Calculated properties

r2SCAN predicts that monoclinic La-Co-Cu compound La8CoCu2 (C2/m, #12) has a nearest neighbours (La–Cu) of 2.90 Å and a nearest neighbours (La–Co) of 3.07 Å.